## In2(O2)F4 (C2/m)
r2SCAN+rVV10 results
net magnetization: 0.00 μ_B/atom

## Th$_{2}$NS (R-3m)
r2SCAN results
modulus of elasticity in shear: 67 GPa
tensile modulus: 174 GPa

## Li$_{2}$KSbTe$_{4}$ (I-42m)
r2SCAN+rVV10 results
bulk modulus: 20 GPa

## Li$_{3}$NaF$_{4}$ (Pm-3m)
r2SCAN results
bulk modulus: 68 GPa

## Al$_{3}$Ni(130) slab (Cmcm), sites: 2
RPA, on RPBE's structures results
RPA adsorption energy of CO: -1.06 eV

## RuTh(110) slab (Pm-3m)
r2SCAN results
work function Φ: 3.19 eV

## CuPt$_{2}$B(10-12) slab (P6$_{3}$/mmc)
r2SCAN results
work function Φ: 5.11 eV

## Zn$_{7}$Mg$_{3}$Li$_{10}$N$_{10}$ (P-4m2)
r2SCAN results
ρ$_{calc}$: 4.20 g/cm³
energy above the convex hull of competing phases: 1 meV per atom
E$_{coh}$: 3.14 eV atom⁻¹

## GeSb$_{4}$Se$_{7}$ (P-3m1)
optB86b-vdW results
atomic volume: 26.3 Å3/atom

## TiSi$_{2}$O$_{6}$ (C2/c)
r2SCANh results
formation enthalpy: -3.13 eV atom⁻¹

## NiMgO$_{2}$ (R-3m)
HSE06 results
maximum local magnetic moment: 1.71 μB
μ$_{0M}$: 0.00 T
energy advantage of parallel spin alignment over the best alternative arrangement: -2 meV per magnetic atom

## Co$_{5}$Fe$_{4}$Ge$_{2}$ (P-4m2)
r2SCAN results
ρ$_{calc}$: 8.25 g/cm³
energy above the convex hull of competing phases: 46 meV per atom
E$_{coh}$: 4.70 eV atom⁻¹
density of states at the Fermi level: 0.20 per eV per atom